Relaxed structures from a DFT study of Te on P's site at the In core of the 30° Shockley partial in InP (F-43m)

They can include metastable forms and reference structures, such as a clean host or a free molecule. Learned potentials proposed many of the starting structures, and made any amorphous part.

The defect in the dipole's cell (In288P287Te, charge -1), relaxed in r2SCAN:
576
Lattice="22.3452 -20.4671 0.9988 21.172 20.4671 -0.9253 0 0 16.707" pbc="T T T"
P 13.006 9.783 -0.407
In 27.546 7.22 -0.255
P 27.513 9.775 -0.256
In 15.438 10.608 -0.272
In 29.905 10.648 -0.338
P 17.897 6.382 -0.229
P 25.143 6.373 -0.197
In 20.314 7.223 -0.194
P 20.286 9.78 -0.208
In 22.698 10.626 -0.203
P 15.477 13.17 -0.237
P 22.7 13.183 -0.163
In 17.896 14.035 -0.171
In 25.106 14.035 -0.197
In 25.215 3.819 -0.137
P 17.965 16.597 -0.076
P 25.132 16.589 -0.111
In 20.394 17.462 -0.053
In 15.858 0.439 0.035
In 22.934 0.413 0.021
P 13.521 -0.482 0.142
In 27.989 -2.981 0.233
In 13.548 -3.034 0.295
P 32.974 -3.741 0.366
In 11.176 -6.563 0.488
In 32.947 -6.329 0.481
P 11.225 -4.049 0.498
P 8.737 -7.28 0.623
In 6.348 -3.004 0.742
In 35.412 -2.943 0.845
P 6.395 -0.442 0.876
In 4.064 0.471 0.997
P 42.994 -0.448 1.112
In 40.618 0.427 1.198
P 4.407 3.005 1.246
P 35.618 -0.406 1.339
In 6.862 3.833 1.307
P 6.923 6.391 1.419
P 9.975 -0.638 1.642
In 35.916 3.936 1.565
P 35.968 6.473 1.573
In 9.363 7.205 1.616
P 11.892 2.92 1.718
P 33.522 3.145 1.697
In 31.139 7.3 1.712
P 31.129 9.841 1.735
In 11.796 10.668 1.662
In 14.303 3.819 1.844
P 14.245 6.377 1.762
P 28.761 6.39 1.829
P 16.659 9.775 1.825
In 26.311 10.627 1.84
In 28.818 3.832 1.892
P 21.526 6.375 1.901
In 16.67 7.217 1.851
In 23.935 7.222 1.892
P 23.905 9.778 1.882
In 19.076 10.626 1.88
P 19.096 13.187 1.92
P 26.306 13.182 1.877
In 21.51 14.04 1.937
P 31.269 -0.445 1.973
P 19.186 2.972 1.952
P 26.424 2.971 1.956
In 21.596 3.82 1.966
P 21.57 16.598 2.032
In 23.982 17.467 2.004
P 24.169 -0.442 2.107
In 12.246 0.411 2.145
In 19.345 0.424 2.132
In 26.565 0.417 2.071
P 16.947 -0.429 2.184
P 19.54 -17.478 2.309
In 21.949 -16.612 2.257
P 22.011 -14.055 2.338
In 24.428 -13.207 2.343
In 21.995 -6.39 2.339
P 21.926 -3.837 2.261
In 17.101 -2.981 2.298
In 24.338 -2.992 2.267
In 17.206 -13.175 2.408
P 17.203 -10.626 2.43
P 24.447 -10.648 2.371
In 19.613 -9.786 2.378
In 26.868 -9.805 2.415
P 19.583 -7.233 2.358
P 26.856 -7.245 2.382
In 14.752 -6.402 2.449
P 14.709 -3.849 2.408
P 29.23 -3.835 2.351
In 31.646 -2.947 2.391
In 33.5 0.686 2.353
In 29.278 -6.395 2.457
In 9.963 -3.1 2.483
P 31.727 -10.684 2.558
In 12.374 -9.813 2.568
P 12.357 -7.266 2.611
P 34.164 -7.22 2.595
In 7.532 -6.433 2.719
In 36.598 -6.408 2.827
P 7.56 -3.884 2.78
In 7.829 0.43 2.808
P 36.664 -3.843 2.911
In 39.111 -3.008 3.02
P 2.987 -0.441 3.108
P 39.375 -0.455 3.245
In 0.606 0.438 3.175
In 36.986 0.378 3.4
P 8.135 2.93 3.378
P 37.101 2.965 3.586
In 10.594 3.722 3.748
P 10.585 6.309 3.725
In 34.766 7.291 3.679
In 32.372 3.998 3.816
P 32.342 6.524 3.801
In 13.002 7.208 3.832
P 13.008 9.784 3.768
In 29.922 10.664 3.835
P 17.892 6.366 3.949
In 27.552 7.24 3.918
P 27.523 9.794 3.92
In 15.432 10.628 3.899
P 15.46 13.195 3.924
P 15.527 2.967 3.97
P 30.033 2.971 3.964
In 17.954 3.81 4.025
In 25.214 3.824 4.036
P 25.15 6.38 3.978
In 20.308 7.218 3.984
P 20.289 9.777 3.968
In 22.702 10.629 3.974
P 22.719 13.189 4.013
In 17.884 14.037 4.009
In 25.127 14.049 3.98
In 30.115 0.392 4.099
P 22.815 2.97 4.062
P 17.949 16.598 4.112
P 25.193 16.61 4.063
In 20.371 17.462 4.128
P 27.728 -0.45 4.192
P 20.58 -0.439 4.206
In 15.657 0.422 4.234
In 22.971 0.419 4.187
P 23.136 -17.472 4.342
In 25.558 -16.609 4.343
In 20.717 -2.989 4.344
In 18.323 -16.62 4.404
P 25.632 -14.053 4.435
In 20.801 -13.203 4.432
P 23.207 -7.242 4.434
In 18.378 -6.391 4.45
P 18.317 -3.84 4.38
P 25.561 -3.846 4.374
In 27.978 -2.993 4.414
P 13.22 -0.437 4.369
P 18.391 -14.06 4.478
In 28.058 -13.208 4.5
P 20.813 -10.645 4.463
P 28.092 -10.645 4.514
In 16.002 -9.79 4.53
In 23.229 -9.799 4.456
P 15.975 -7.243 4.521
In 25.626 -6.402 4.459
P 32.987 -3.73 4.533
In 13.476 -2.985 4.475
P 13.599 -10.639 4.629
In 30.52 -9.797 4.626
P 30.531 -7.221 4.563
In 11.112 -6.354 4.672
In 32.95 -6.317 4.653
P 11.058 -3.766 4.692
P 8.731 -7.253 4.799
In 6.436 -2.998 4.911
In 35.452 -2.983 5.011
P 6.747 -0.441 5.002
In 4.308 0.429 5.14
In 33.583 0.663 5.148
P 42.889 -0.445 5.296
In 40.503 0.43 5.378
P 4.448 2.984 5.414
P 35.82 -0.481 5.497
In 6.888 3.817 5.463
P 6.935 6.38 5.582
In 35.951 3.91 5.685
P 35.977 6.455 5.746
In 9.368 7.204 5.783
In 11.795 10.667 5.834
P 11.842 2.882 5.924
P 33.565 3.114 5.87
P 14.232 6.355 5.942
In 31.132 7.307 5.904
P 31.125 9.847 5.916
In 14.273 3.788 6.033
In 28.808 3.836 6.029
P 28.754 6.394 6.001
In 16.659 7.205 6.022
P 16.655 9.767 5.989
In 26.309 10.621 6.018
P 19.192 2.972 6.126
P 26.416 2.971 6.129
In 21.6 3.82 6.142
P 21.527 6.374 6.077
In 23.936 7.22 6.066
P 23.903 9.775 6.06
In 19.074 10.62 6.053
P 19.1 13.181 6.088
P 26.299 13.175 6.061
In 21.514 14.039 6.106
P 31.461 -0.381 6.175
P 21.58 16.598 6.193
In 23.99 17.476 6.16
P 16.965 -0.438 6.281
P 24.146 -0.446 6.298
In 19.358 0.423 6.267
In 26.533 0.418 6.265
In 21.928 -16.611 6.432
P 21.922 -3.84 6.446
In 24.333 -2.995 6.447
P 19.517 -17.479 6.479
P 22.002 -14.054 6.514
In 24.418 -13.198 6.52
P 24.446 -10.64 6.547
P 19.581 -7.235 6.542
In 21.993 -6.393 6.519
P 14.708 -3.855 6.536
P 29.254 -3.815 6.523
In 17.099 -2.988 6.454
In 17.209 -13.181 6.578
P 17.204 -10.631 6.613
In 19.613 -9.789 6.557
In 26.87 -9.797 6.594
P 26.864 -7.236 6.558
In 14.757 -6.407 6.607
In 29.287 -6.379 6.631
In 31.674 -2.908 6.554
In 12.098 0.397 6.564
P 31.728 -10.686 6.732
In 12.369 -9.811 6.707
P 12.357 -7.267 6.702
P 34.16 -7.222 6.769
In 7.526 -6.447 6.909
In 9.927 -3.096 6.92
In 36.595 -6.414 7.008
P 7.528 -3.903 7.002
P 36.653 -3.852 7.113
In 39.091 -2.996 7.203
P 3.016 -0.429 7.19
In 7.685 0.448 7.235
In 0.626 0.438 7.274
P 39.311 -0.441 7.466
In 36.924 0.468 7.579
P 8.09 2.966 7.58
P 9.932 -0.629 7.751
P 37.103 3.017 7.765
In 34.755 7.298 7.84
In 10.564 3.74 7.941
P 10.575 6.32 7.904
P 13.006 9.782 7.941
In 32.354 3.917 7.951
P 32.349 6.467 7.964
In 12.997 7.208 8.007
In 29.904 10.649 8.015
P 15.558 2.972 8.143
P 29.995 3.004 8.128
P 17.897 6.382 8.124
In 27.545 7.221 8.098
P 20.286 9.78 8.146
P 27.513 9.776 8.099
In 15.438 10.607 8.069
P 15.478 13.169 8.082
In 30.165 0.456 8.199
P 22.811 2.966 8.242
In 17.969 3.83 8.197
In 25.214 3.82 8.216
P 25.142 6.374 8.157
In 20.313 7.223 8.16
In 22.698 10.626 8.151
P 22.7 13.183 8.193
In 17.897 14.034 8.178
In 25.106 14.035 8.158
P 25.132 16.59 8.244
P 27.778 -0.435 8.338
P 17.97 16.595 8.271
In 20.398 17.463 8.297
P 20.531 -0.435 8.39
In 15.857 0.439 8.388
In 22.932 0.413 8.37
P 23.141 -17.474 8.502
In 25.565 -16.613 8.5
P 25.569 -3.84 8.547
In 20.699 -2.986 8.521
P 13.52 -0.481 8.495
In 18.337 -16.61 8.583
P 25.633 -14.056 8.599
In 20.804 -13.201 8.61
P 20.818 -10.644 8.64
In 23.233 -9.797 8.634
P 23.213 -7.24 8.61
In 18.362 -6.387 8.627
In 25.631 -6.396 8.633
P 18.293 -3.833 8.558
In 13.547 -3.033 8.649
In 27.985 -2.981 8.578
P 18.395 -14.053 8.655
In 28.063 -13.223 8.666
P 28.09 -10.657 8.688
In 15.985 -9.788 8.704
P 15.954 -7.235 8.7
P 30.525 -7.23 8.739
P 32.97 -3.748 8.705
P 13.572 -10.617 8.802
In 30.517 -9.806 8.801
In 11.176 -6.562 8.843
In 32.945 -6.334 8.829
P 11.225 -4.048 8.853
P 8.737 -7.279 8.977
In 6.349 -3.004 9.097
In 35.405 -2.948 9.175
P 6.395 -0.442 9.231
In 4.063 0.469 9.352
P 42.987 -0.446 9.451
In 40.607 0.426 9.503
P 35.591 -0.396 9.593
P 4.406 3.003 9.601
In 6.862 3.83 9.661
P 6.921 6.388 9.772
In 35.92 3.922 9.856
P 35.968 6.461 9.912
P 9.975 -0.638 9.998
P 33.52 3.149 10.044
In 9.361 7.199 9.969
In 11.794 10.655 10.012
P 11.892 2.92 10.072
P 14.245 6.378 10.114
In 31.138 7.3 10.054
P 31.128 9.842 10.086
In 14.303 3.82 10.197
In 28.82 3.83 10.239
P 28.761 6.388 10.181
In 16.669 7.218 10.202
In 23.934 7.222 10.246
P 16.656 9.778 10.173
P 23.904 9.778 10.237
In 19.074 10.627 10.233
In 26.311 10.627 10.194
P 26.305 13.182 10.231
P 31.256 -0.455 10.321
P 19.186 2.972 10.306
P 26.424 2.971 10.308
In 21.595 3.82 10.32
P 21.525 6.375 10.256
P 19.093 13.188 10.273
In 21.508 14.042 10.291
In 26.557 0.418 10.411
P 21.568 16.601 10.386
In 23.98 17.468 10.358
P 16.947 -0.429 10.538
P 24.164 -0.444 10.456
In 12.246 0.411 10.5
In 19.345 0.424 10.485
P 19.537 -17.482 10.65
In 21.945 -16.614 10.603
P 21.925 -3.838 10.614
In 24.337 -2.994 10.619
In 33.494 0.678 10.643
P 22.007 -14.058 10.689
In 17.204 -13.18 10.749
In 24.425 -13.21 10.694
P 24.443 -10.651 10.724
In 19.611 -9.789 10.728
P 19.582 -7.235 10.71
P 26.85 -7.25 10.734
In 21.994 -6.392 10.691
P 29.217 -3.843 10.702
In 17.101 -2.981 10.652
In 31.63 -2.961 10.713
P 17.202 -10.63 10.78
In 26.865 -9.81 10.767
In 14.752 -6.402 10.802
In 29.271 -6.403 10.805
P 14.709 -3.849 10.762
In 9.963 -3.099 10.838
P 31.724 -10.691 10.91
In 12.374 -9.813 10.925
P 34.16 -7.233 10.945
P 12.357 -7.266 10.967
In 7.532 -6.433 11.074
P 7.56 -3.884 11.135
In 36.606 -6.454 11.154
P 36.682 -3.886 11.215
In 7.828 0.429 11.164
In 39.121 -3.022 11.369
P 2.976 -0.44 11.461
In 0.592 0.438 11.521
In 37.087 0.463 11.482
P 39.417 -0.467 11.581
P 8.134 2.928 11.732
P 37.107 2.995 11.906
In 34.774 7.278 12.025
In 10.593 3.72 12.102
P 10.584 6.306 12.079
P 32.34 6.538 12.149
P 13.006 9.78 12.123
In 32.364 4.019 12.153
In 13.001 7.204 12.186
In 29.922 10.663 12.188
P 15.527 2.968 12.323
P 30.034 2.968 12.314
P 17.889 6.369 12.303
P 25.151 6.379 12.331
In 20.306 7.219 12.338
In 27.552 7.239 12.27
P 20.287 9.778 12.322
P 27.524 9.793 12.273
In 15.433 10.621 12.252
In 22.7 10.63 12.328
P 15.457 13.188 12.276
In 25.125 14.05 12.334
In 30.075 0.384 12.434
P 22.815 2.969 12.415
In 17.953 3.812 12.379
In 25.214 3.823 12.389
P 22.716 13.19 12.367
In 17.881 14.033 12.363
P 25.192 16.611 12.418
P 27.701 -0.459 12.54
In 22.971 0.418 12.539
P 17.946 16.599 12.47
In 20.37 17.466 12.482
P 20.58 -0.439 12.559
In 15.658 0.423 12.588
P 23.13 -17.472 12.692
In 18.339 -16.604 12.742
In 25.554 -16.613 12.696
P 18.317 -3.841 12.733
P 25.557 -3.849 12.728
In 20.718 -2.99 12.698
P 13.221 -0.437 12.723
P 25.626 -14.057 12.787
P 18.392 -14.049 12.826
In 20.805 -13.2 12.783
P 20.813 -10.643 12.816
In 23.228 -9.799 12.809
P 23.205 -7.243 12.787
In 18.378 -6.393 12.802
In 25.623 -6.404 12.813
In 13.477 -2.985 12.829
In 27.974 -3 12.769
In 28.053 -13.216 12.853
P 28.082 -10.654 12.868
In 16.002 -9.793 12.881
P 15.975 -7.245 12.873
P 30.506 -7.245 12.917
P 32.924 -3.786 12.883
P 13.603 -10.65 12.98
In 30.51 -9.818 12.98
In 11.113 -6.354 13.027
In 32.924 -6.376 13.006
P 11.059 -3.766 13.047
P 8.731 -7.254 13.153
In 35.408 -3.298 13.326
In 6.435 -2.998 13.265
P 6.74 -0.441 13.356
In 33.411 0.752 13.436
In 4.3 0.429 13.493
P 42.877 -0.439 13.65
In 40.498 0.456 13.735
P 4.444 2.983 13.767
In 6.886 3.815 13.817
Te 35.898 -0.518 13.889
P 6.932 6.377 13.936
In 35.951 3.889 14.031
P 35.982 6.438 14.097
In 9.366 7.199 14.138
P 33.549 3.155 14.23
In 11.792 10.656 14.192
P 11.842 2.882 14.278
P 14.231 6.355 14.297
In 31.131 7.308 14.26
P 16.652 9.77 14.348
P 31.126 9.848 14.269
In 14.273 3.789 14.388
In 28.809 3.835 14.381
P 21.527 6.374 14.43
P 28.755 6.393 14.353
In 16.658 7.208 14.378
In 23.936 7.22 14.419
P 23.903 9.775 14.412
In 19.072 10.621 14.408
In 26.309 10.621 14.371
P 19.096 13.183 14.444
P 26.299 13.174 14.414
P 31.407 -0.398 14.527
P 19.192 2.972 14.479
P 26.416 2.971 14.482
In 21.601 3.819 14.496
In 21.511 14.041 14.46
P 21.576 16.601 14.547
In 23.988 17.477 14.514
P 16.967 -0.438 14.634
In 19.36 0.423 14.621
In 26.529 0.418 14.625
P 24.143 -0.447 14.652
P 19.51 -17.459 14.833
In 21.931 -16.608 14.785
P 21.922 -3.84 14.8
In 17.1 -2.988 14.808
In 24.333 -2.996 14.802
P 22.002 -14.051 14.867
In 17.21 -13.181 14.93
In 24.419 -13.197 14.873
P 24.445 -10.64 14.901
In 19.613 -9.789 14.91
In 26.868 -9.799 14.949
P 19.58 -7.235 14.896
P 26.86 -7.237 14.913
In 21.992 -6.394 14.873
P 14.709 -3.857 14.889
P 29.25 -3.818 14.88
In 31.672 -2.921 14.932
In 12.099 0.398 14.918
P 17.203 -10.631 14.966
In 14.757 -6.409 14.96
In 29.283 -6.383 14.99
P 31.724 -10.692 15.087
In 12.373 -9.817 15.059
P 12.359 -7.272 15.054
P 34.156 -7.233 15.128
In 7.526 -6.449 15.262
In 9.927 -3.096 15.273
In 36.602 -6.46 15.385
P 7.528 -3.904 15.355
P 36.647 -3.895 15.486
P 3.008 -0.427 15.545
In 39.083 -3.008 15.562
In 0.617 0.44 15.633
In 7.683 0.448 15.588
P 39.353 -0.446 15.843
P 8.09 2.966 15.933
P 9.931 -0.629 16.102
In 37.076 0.587 16.248
P 37.117 3.105 16.153
In 34.761 7.289 16.196
In 10.563 3.74 16.295
In 32.344 3.93 16.332
P 10.575 6.32 16.259
P 32.349 6.476 16.322
In 12.996 7.208 16.363
P 15.558 2.971 16.496
P 29.991 3.006 16.484
In 30.156 0.461 16.574
P 22.812 2.966 16.595
In 17.969 3.83 16.551
P 20.533 -0.435 16.744
P 27.772 -0.435 16.697
P 23.138 -17.472 16.858
In 25.564 -16.612 16.854
P 18.293 -3.833 16.912
P 25.572 -3.838 16.903
In 20.699 -2.985 16.875
In 18.368 -16.575 16.952
P 25.633 -14.055 16.953
P 18.404 -14.027 17.014
In 20.816 -13.188 16.967
In 28.063 -13.222 17.02
P 28.091 -10.655 17.042
P 20.823 -10.634 16.995
In 23.237 -9.792 16.989
P 23.215 -7.236 16.965
In 18.362 -6.388 16.981
In 25.632 -6.394 16.99
In 15.985 -9.789 17.059
P 15.955 -7.236 17.054
P 30.527 -7.227 17.095
P 13.575 -10.625 17.154
In 30.517 -9.804 17.156
